First-principles data

gas-phase dissociative electron attachment e⁻ + SbCl2(OtBu) → SbCl2 + OtBu⁻ by B2GP-PLYP-D3(BJ)//ωB97X-D3(BJ) (remark: not checked against measurements) -> E_th (thermochemical, 0 K) 1.39 eV